Computed values

We ran DFT (PBEsol) on substitutional hafnium on the titanium site (next to 6 Ge, 4 Si, 2 Ti and 2 W) in WTi₃Ge₄Si₄ in P2 (1 in 6) and found that its substitutional energy is 0.20 eV.
When Bi₂AuLa in P4/nmm is calculated with AM05, the density of states within about 0.4 eV of the Fermi energy is 0.404 states/eV per atom.
When the (100) CoNa₃O₂ surface in P4₂/mnm (4.6 Å film) is calculated with HISS (remark: doubtful: it includes the strain energy of another functional's geometry), the surface formation energy is 0.52 J/m^2.
When the (112̄0) CoFe₄Mn surface in P3m1 (3.6 Å film) is calculated with r2SCAN meta-GGA (remark: doubtful), the computed bandgap is 0.00 eV.
When the (110) surface of Ca4YSe5 in I4/mmm (11.6 Å film) is calculated with DFT (PBEsol), the density of states within about 0.2 eV of the Fermi energy is 0.170 states/eV per atom.
We ran r2SCAN meta-GGA on substitutional cobalt on the tin site in hexagonal SnNi₃ (1 in 6) and found that its density of states within about 0.4 eV of the Fermi energy is 0.891 states/eV per atom, its spin polarisation of the electronic states near the Fermi level is -33.67 % and its largest on-site spin moment is 2.223 μ_B.
We ran PET-OMat-S (machine-learned potential) on the (100) YLaBC₂ surface in I4mm (11.2 Å film) (remark: doubtful: the cells may differ in a second way, such as a distortion that only some of them made, so their differences needn't come from the stated change) and found that its surface formation energy is 1.06 J/m^2.
We ran MACE-MPA-0 (machine-learned potential) on RhScAs in P6̄2m and found that its formation energy from the elements is -1.13 eV per atom.